Computed values

Calculations on B2 CoFe (Pm-3m) with MS-PBEl yield a density of electronic states g(E) within roughly 0.4 eV on either side of the Fermi level of 0.547 states/eV per atom, a spin polarization around the Fermi energy of -45.72 % and a highest spin moment of any atom of 2.927 μ_B. When it is measured, the ordered moment is 3.05 μB (ordered CsCl type, for Fe, approximate). With DFT-r2SCAN, we obtain for As substituting for Se in CuGePSe (R3m) (1 in 13) a density of electronic states g(E) within roughly 0.4 eV on either side of the Fermi level of 0.196 states/eV per atom. With HISS, we obtain for a Ge_Al center in Al₂HfNb₂ (P4/mbm, tetragonal) (site fraction 1/12) a density of electronic states g(E) within roughly 0.4 eV on either side of the Fermi level of 0.412 states/eV per atom. With DFT-PBEsol, we obtain for a neutral Nᵢ center in Al₇Cr (Fm-3m, cubic) (cell size N_atoms = 32) a density of electronic states g(E) within roughly 0.4 eV on either side of the Fermi level of 0.482 states/eV per atom, a spin polarization around the Fermi energy of -1.41 % and a highest spin moment of any atom of 2.553 μ_B. Calculations on a Sb_Te center (5-fold site) in Cr₂FeTe₄ (C2/m, monoclinic) (site fraction 1/16) with DFT-r2SCAN yield a density of electronic states g(E) within roughly 0.4 eV on either side of the Fermi level of 0.372 states/eV per atom, a spin polarization around the Fermi energy of -5.06 %, a net spin magnetic moment per cell of 38.81 μ_B and a highest spin moment of any atom of 3.439 μ_B. Calculations on a neutral Ta vacancy in LaTa6Sn6 (P6/mmm) (26-atom cell) with vdW-DF3-opt2 yield a density of electronic states g(E) within roughly 0.4 eV on either side of the Fermi level of 0.532 states/eV per atom. Calculations on a neutral Cu_Au center (next to 1 Cu, 1 Ni and 6 Sn) in Au₃CuNi₂Sn₆ (P-3m1, trigonal) (cell size N_atoms = 36) with MGGAC yield a density of electronic states g(E) within roughly 0.4 eV on either side of the Fermi level of 0.372 states/eV per atom. Calculations on Al₃Cu₄GaY₂ (P-4m2, tetragonal) with DFT-r2SCAN yield a density of electronic states g(E) within roughly 0.4 eV on either side of the Fermi level of 0.440 states/eV per atom. With TPSS, we obtain for InMg₃Rh₃ (R-3m, rhombohedral) a density of electronic states g(E) within roughly 0.4 eV on either side of the Fermi level of 0.303 states/eV per atom. With DFT-PBEsol, we obtain for Ag₃Se₃Sr (R-3, rhombohedral) a density of electronic states g(E) within roughly 0.4 eV on either side of the Fermi level of 0.643 states/eV per atom. Calculations on a neutral C-on-As antisite in Hf4InC2As (P-6m2) (32-atom cell) with r2SCAN+SOC yield a density of electronic states g(E) within roughly 0.4 eV on either side of the Fermi level of 0.382 states/eV per atom. With DFT-HSE06, we obtain for a neutral Sn vacancy in MgLaSn (I4/mmm) (30-atom cell) a density of electronic states g(E) within roughly 0.4 eV on either side of the Fermi level of 0.447 states/eV per atom.